Within HISS, oxygen vacancy with 2 incorporated fluorine atoms near the interface of monoclinic HfO₂(001) on amorphous SiO₂ (0.7 Å into the monoclinic HfO2 from interface 1) (remark: one site in one model; includes a wider rearrangement of the stack; involves a charge at which the stack's own anions bond to each other; the same calculation in HSE06 missed its lab check) is found to have a (+2/0) charge transition level above the VBM of monoclinic HfO₂ of 1.72 eV.